Q: What does r²SCAN give for Pd4CuZn8 (Pmm2)?
A: The ⟨q_Bader⟩(Pd) is -0.56 e, the ⟨q_Bader⟩(Cu) is -0.07 e and the ⟨q_Bader⟩(Zn) is 0.29 e.

Q: What does r²SCAN give for ZnIn2Ga2 (R-3m)?
A: The principal component of the electric field gradient at the zinc site is -3.21 ×10²¹ V/m², the η of the EFG at Zn is 0.00, the absolute value of the nuclear quadrupole coupling constant of zinc is 9.46 MHz, the maximum zinc nuclear quadrupole resonance (NQR) frequency is 2.84 MHz, the principal component of the electric field gradient at the gallium site is -4.32 ×10²¹ V/m² and the η of the EFG at Ga is 0.00.